[DFT (LDA)] Ba1 Cu2 Sb2 (P4/nmm): electronic density of states near the Fermi level (within about 0.2 eV) = 0.363 states/eV per atom
[DFT-PBEsol] ordered CdS0.5Se0.5 (I41/amd), Va_Se (q = 0) defect, 32-atom simulation cell: electronic density of states near the Fermi level (within about 0.4 eV) = 0.117 states/eV per atom
[DFT-HSE06] Co1 O4 Sn1 Zn1 (Imma): maximum local spin moment = 2.676 Bohr magnetons
[MS0] Ba4SrAu (P21/m), (110) surface, 10.6 Å film: work function φ = 2.36 eV
[DFT (LDA)] Mg2 S3 Se1 Zn2 (R3m), Cu_Zn defect (next to 4 S), 1 out of 8 (remark: doubtful: it includes the strain energy of another functional's geometry): substitutional energy = 1.83 eV
[SevenNet-l3i5 (machine-learned potential)] ordered ZnSe0.4Te0.6 (Imm2), Te_Se (q = 0) defect, relative to the pure elements, supercell of 30 atoms: E_form = 0.46 eV
[DFT-r2SCAN] Cd4 Mg2 S5 Se1 (Cm), Mn_Cd defect (site 2 of 4), 1 out of 12: computed width of the largest electronic gap close to EF = 1.957 eV, computed ε(lowest unoccupied) − ε(highest occupied) = 1.957 eV
[PET-OMat-S+D3(BJ) (machine-learned potential)] Ba4 Br1 Sb1 Se2 (I4/mmm), Sb_i (q = 0) defect, relative to the pure elements, supercell of 32 atoms: E_form = 2.39 eV
[DFT-PBEsol] Cd2 Cu3 Ga1 (P63/mmc): volume = 14.6 A^3/atom
[DFT-r2SCAN] Ti4NbCo5 (P4/mmm), (101) surface, 11.4 Å film: magnetization M = 0.55 Bohr magnetons per atom
[SCAN] GeSb2Te4 (GST124) (Pbam), Te_i (q = 0) defect, 28-atom simulation cell: computed ε(lowest unoccupied) − ε(highest occupied) = 0.000 eV
[HISS] (10-10)-oriented Ag1 W6 surface (R-3), thickness t = 10.3 Å: electronic density of states near the Fermi level (within about 0.2 eV) = 0.481 states/eV per atom
[DFT-HSE06] Cu1 F6 Pt1 (P-1), Ga_Cu defect (site 1 of 2), 1 out of 6: net spin magnetization integrated over the cell = 4 Bohr magnetons, maximum local spin moment = 0.833 Bohr magnetons
[DFT-HSE06] CuGa3Al2O8 (Imm2), F substituting for O (next to 2 Al and 2 Ga), 1 in 16 (remark: doubtful: the cell isn't fully relaxed): computed width of the largest electronic gap close to EF = 0.388 eV, computed ε(lowest unoccupied) − ε(highest occupied) = 0.000 eV
[TASK] ThCr2Si2-type NpFe2Ge2: electronic density of states near the Fermi level (within about 0.2 eV) = 1.093 states/eV per atom, spin polarization P close to the Fermi level = 30.71 %, maximum local spin moment = 3.864 Bohr magnetons
[DFT-HSE06] Al1 As1 Ge1 Sr2 (P21/m): E_f = -0.78 eV atom⁻¹
[r²SCAN+D3(BJ)] Cd4 Sc6 Si1 Zn1 (Amm2): volume = 20.1 A^3/atom
[DFT (LDA)] Ag1 Bi1 Mg1 (P4/nmm): electronic density of states near the Fermi level (within about 0.4 eV) = 0.259 states/eV per atom
[r²SCAN+rVV10] Cl2 Cr1 O2 Tl1 (Pmm2) (remark: doubtful): directionally averaged hole effective mass (harmonic mean) = 1.181 m₀
[PET-OMat-S (machine-learned potential)] MoSi2-type Ti2Pd (I4/mmm), Y_Pd defect, 1 out of 9: substitutional energy = 2.83 eV
[DFT-PBEsol] Mn2ZnC (R-3m), N substituting for C, 1 in 7: substitutional energy = -0.91 eV
[DFT-HSE06] Ba1 Ca1 Se4 Sr2 (P2/m), Sb_Se defect (next to 2 Ba, 1 Ca and 3 Sr), 1 out of 16 (remark: doubtful): computed width of the largest electronic gap close to EF = 1.231 eV, computed ε(lowest unoccupied) − ε(highest occupied) = 0.816 eV
[DFT-PBEsol] (110)-oriented Ag1 Co1 Zr4 surface (P4/mmm), thickness t = 4.5 Å: magnetization M = 0.00 Bohr magnetons per atom
[DFT-PBEsol] Ni2 O7 Sc2 (Fd-3m), Pt_Ni defect, 1 out of 8: substitutional energy = 0.55 eV